Computed values

| Compound | Symmetry | Case | Method | Remark | Result |
|---|---|---|---|---|---|
| HfTa2C3 | No. 164 | (10-10) face, 11.1 Å thick | r²SCAN | - | work function 4.52 eV |
| W2RuIrO8 | No. 35 | neutral Ru-on-W antisite defect (Ru_W) (site 2 of 2), 24-atom supercell | GGA-PBE | doubtful: the average over energy may be far from the value at the Fermi level itself, and can even change the other way | density of states within about 0.4 eV of the Fermi level 0.343 states/eV per atom |